First-principles data

C₄Ge₂SiSn in I-42m, No. 121 / GFN1-xTB (tight binding) / energy relative to the I-4 ordering: -9.585 meV/atom
CuAgGa2Se4 in P1 / PBEsol / energy relative to the I-4 ordering: 49.67 meV/atom
GeLi₂S₄Zn in Ama2, No. 40 / LDA (remark: doubtful: it includes the strain energy of another functional's geometry) / energy relative to the I-4 ordering: 15.81 meV/atom
Ag₂GeMgSe₄ in Fmm2, No. 42 / PBEsol+D3 (remark: doubtful: it includes the strain energy of another functional's geometry) / energy relative to the I-4 ordering: 13.42 meV/atom
Ag₂BeGeSe₄ in Aem2, No. 39 / MS-PBEl (remark: doubtful: it includes the strain energy of another functional's geometry) / energy relative to the I-4 ordering: 74.96 meV/atom
AgIn₂NaSe₄ in Aem2, No. 39 / r²SCAN (remark: doubtful: it includes the strain energy of another functional's geometry) / energy relative to the I-4 ordering: 42.67 meV/atom
Zn4SeSTe2 in Aem2 / PET-OMat-S (machine-learned potential) / energy relative to the I-4 ordering: 0.510 meV/atom
AgBaO₄P in P-42₁m, No. 113 / LDA (remark: doubtful: it includes the strain energy of another functional's geometry) / energy relative to the I-4 ordering: 68.20 meV/atom
AgCuZnSnSe4 in C2, C2 order / LDA (remark: doubtful: it includes the strain energy of another functional's geometry) / energy relative to the I-4 ordering: -1.262 meV/atom
BeCdSnO4 in P-42c / PBE0 (remark: doubtful: it includes the strain energy of another functional's geometry) / energy relative to the I-4 ordering: 34.84 meV/atom
As₄CdMgSi₂ in Aem2, No. 39 / PBEsol / energy relative to the I-4 ordering: 46.55 meV/atom
Ga2Sn4BiAs in P1 / HSE06 (remark: doubtful: it includes the strain energy of another functional's geometry) / energy relative to the I-4 ordering: 9.932 meV/atom
BeCu2GeS4 in Aem2 / r2SCAN+D3(BJ) (remark: doubtful: it includes the strain energy of another functional's geometry) / energy relative to the I-4 ordering: 15.80 meV/atom
Ag2GaBSe4 in I-42m / SevenNet-0 (machine-learned potential) / energy relative to the I-4 ordering: 25.85 meV/atom
AgAl₂CuTe₄ in Aem2, No. 39 / vdW-DF3-opt1 (remark: doubtful: it includes the strain energy of another functional's geometry) / energy relative to the I-4 ordering: 35.52 meV/atom
CuGaHg₂S₄ in Aem2, No. 39 / r²SCAN / energy relative to the I-4 ordering: 8.018 meV/atom
Ag₂AsInS₄ in Fmm2, No. 42 / HSE06 (remark: doubtful: it includes the strain energy of another functional's geometry) / energy relative to the I-4 ordering: -9.242 meV/atom
Ag₂AsCuSe₄ in Fmm2, No. 42 / LDA (remark: doubtful: it includes the strain energy of another functional's geometry) / energy relative to the I-4 ordering: 22.65 meV/atom
AgBaHfNaS₄ in P-42c, No. 112 / HSE06 / energy relative to the I-4 ordering: 5.859 meV/atom
As₄BeGeSiZn in C2, No. 5, C2 site ordering / Hartree-Fock (remark: doubtful: it includes the strain energy of another functional's geometry) / energy relative to the I-4 ordering: -6.081 meV/atom
Ag₂CuPS₄ in Aem2, No. 39 / vdW-DF3-opt2 (remark: doubtful: it includes the strain energy of another functional's geometry) / energy relative to the I-4 ordering: 1.833 meV/atom
As₄Be₂GeSi in Fmm2, No. 42 / r²SCAN / energy relative to the I-4 ordering: 4.094 meV/atom
Cd2SnSiAs4 in Ama2 / HSE06 (remark: doubtful: it includes the strain energy of another functional's geometry) / energy relative to the I-4 ordering: 38.51 meV/atom
Ag₂CuInS₄ in Fmm2, No. 42 / vdW-DF-cx (remark: doubtful: it includes the strain energy of another functional's geometry) / energy relative to the I-4 ordering: -2.861 meV/atom